Simulation summary

formula, space group, case, theory, result
titanium aluminum nitride (Ti2AlN), "P63/mmc, #194", Mn-for-Ti substitution, r²SCAN, q_Bader(Mn) 0.44 e; local magnetic moment on Mn 3.29 μB; relaxation volume -1.7 Å^3; shortest Mn-N interatomic distance 2.12 angstrom; shortest Mn-Al interatomic distance 2.75 angstrom
rhodium silicide (RhSi), "Pnma, #62", "vacancy-assisted Mn migration, replacing rhodium, paired with a rhodium vacancy, b the shortest and c the longest axis", r²SCAN, Bader charge on Mn at the saddle point 0.40 e; μ(Mn) at the transition state 2.63 μB; relaxation volume at the saddle point 1.9 Å^3; minimum Mn-Si distance at the transition state 2.35 angstrom; minimum Mn-Rh distance at the transition state 2.58 angstrom